Calculated properties

crystal  space group  case  theory  remark  result
AlB3N4  Pmm2  -  PBE+D3(BJ)  doubtful  mh* (harmonic average over directions) 1.125 m_e
InAlO₃  R3c, rhombohedral  +0.75% axial strain in the [1-100] direction  DFT-PBEsol  -  mh* (harmonic average over directions) 2.820 m_e; E_strain 0.473 meV atom⁻¹; uniaxial stress (+ tensile, − compressive) 2.167 GPa
HfTi₂SiO₈  Pmmm, orthorhombic  under an applied pressure of 5 GPa  DFT-PBEsol  -  mh* (harmonic average over directions) 2.202 m_e
ZrSnGeSi₃N₈  R3m, rhombohedral  -  DFT (LDA)  -  mh* (harmonic average over directions) 0.548 m_e
YScInN₃  Imm2, orthorhombic  -  r2SCAN+rVV10  doubtful  mh* (harmonic average over directions) 0.625 m_e
KLi₇O₄  P-43m, cubic  -  rSCAN  -  mh* (harmonic average over directions) 3.297 m_e
Al2TaNbN4O2  P1  +2% biaxial strain in the (001) plane  DFT-PBE  doubtful  mh* (harmonic average over directions) 2.646 m_e
WMoS₄  P-6m2, hexagonal  (0001) plane strained biaxially by +1.2%  PBE+D3(BJ)  -  mh* (harmonic average over directions) 0.631 m_e; E_strain 4.222 meV atom⁻¹; average in-plane stress (tensile positive) 3.371 GPa
ZnSiN₂  P2₁/c, monoclinic  (001) plane strained biaxially by -0.5%  PBE+U  doubtful  mh* (harmonic average over directions) 1.152 m_e
YSc₂InN₄  R-3m, rhombohedral  -  DFT-PBEsol  -  mh* (harmonic average over directions) 0.405 m_e
Sc5BN6  R32  -  WC  -  mh* (harmonic average over directions) 0.687 m_e
BaSrTi₂O₆  P4/mmm, tetragonal  -  DFT-PBE  doubtful  mh* (harmonic average over directions) 1.129 m_e
CsAu₃O₂  P-3m1, trigonal  (10-10) plane strained biaxially by -2.25%  vdW-DF-cx  doubtful: it relaxed to a cell whose proportions differ from the given one's by over 8%  mh* (harmonic average over directions) 0.423 m_e; E_strain 3.090 meV atom⁻¹; average in-plane stress (tensile positive) -1.021 GPa
α-quartz SiO2  P3221  +2% uniaxial strain along [0001]  DFT-PBEsol  doubtful  mh* (harmonic average over directions) 3.490 m_e
Li₂ZnSnSe₄  I-4, tetragonal  +2% (001) biaxial strain, out-of-plane dimension fixed  DFT-PBEsol  -  mh* (harmonic average over directions) 0.424 m_e
hexagonal LiO  P6₃/mmc, hexagonal  -  DFT-r2SCAN  doubtful  mh* (harmonic average over directions) 2.786 m_e
HfSSe  P3m1, trigonal  +3% (0001) biaxial strain, out-of-plane dimension fixed  PBE+D3(BJ)  -  mh* (harmonic average over directions) 0.281 m_e; E_strain 18.91 meV atom⁻¹; average in-plane stress (tensile positive) 4.240 GPa
SnGe₃O₈  Immm, orthorhombic  +2.4% [010] uniaxial strain, lateral dimensions fixed  DFT-PBEsol  -  mh* (harmonic average over directions) 1.342 m_e; E_strain 7.010 meV atom⁻¹; uniaxial stress (+ tensile, − compressive) 9.484 GPa
Zn₃MoN₄  Pmc2₁, orthorhombic  -  DFT-PBEsol  -  mh* (harmonic average over directions) 1.310 m_e; energy difference ΔE with respect to the Pmn21 ordered configuration 136.0 meV atom⁻¹
ScAlO₃  C2/m, monoclinic  (001) plane strained biaxially by +3%  DFT-PBEsol  -  mh* (harmonic average over directions) 2.215 m_e; E_strain 19.83 meV atom⁻¹; average in-plane stress (tensile positive) 9.377 GPa
CdZn₃S₄  P3m1, trigonal  +2% (0001) biaxial strain, out-of-plane dimension fixed  PW91  -  mh* (harmonic average over directions) 0.453 m_e
W₃S₅Te  -  isolated sheet  DFT-PBEsol  -  mh* (harmonic average over directions) 0.466 m_e
K₂AgBi  Cmcm, orthorhombic  +1.5% [100] uniaxial strain, lateral dimensions fixed  DFT-PBEsol  -  mh* (harmonic average over directions) 1.273 m_e
KSr₂AsCl₂  P-6m2, hexagonal  -  DFT-PBEsol  -  mh* (harmonic average over directions) 0.935 m_e; Hill shear modulus 13.23 GPa; polycrystalline Young's modulus (Hill) 34.05 GPa; single-crystal elastic constant C11 49.82 GPa; single-crystal elastic constant C12 22.60 GPa